* glassy InGaZnO₄, O atom (bonded to 2 Ga and 1 Zn; 2.49 Å from the defect) at an O vacancy (charge 0; the missing O was bonded to 2 Ga and 2 Zn; nearest metals Ga at 1.4 Å, Zn at 1.6 Å, Zn at 2.3 Å, Ga at 2.4 Å and Zn at 3.5 Å): r2SCAN (remark: not checked against measurements; a learned potential made the glass; with the core hole its sign may differ) initial-state chemical shift of the O 1s binding energy from its mean in the defect-free film 0.10 eV, initial-state O 1s core-level shift (CLS) from the same atom's binding energy in the pristine structure 0.18 eV